First-principles data

With r2SCAN+rVV10, we obtain for the reaction H(surface) + 1/2 Br2(g) → Br(surface) + 1/2 H2(g) on Si(110), H-capped at every top Si atom, with Br in place of 2.4 H per nm² (1.25 nm² cell) (remark: this method missed its lab check on metals) an integral reaction energy at this coverage, averaged from zero coverage of -1.41 eV.
Calculations on the reaction OH(surface) + 1/2 F2(g) → F(surface) + 1/2 O2(g) + 1/2 H2(g) on hydroxylated m-HfO2 (001) surface, bridging OH density 7.6 nm⁻², following replacement of 5.7 OH nm⁻² by F (1.05 nm² cell) with r2SCAN+rVV10 (remark: not checked against measurements) yield an integral reaction energy at this coverage, averaged from zero coverage of -0.71 eV.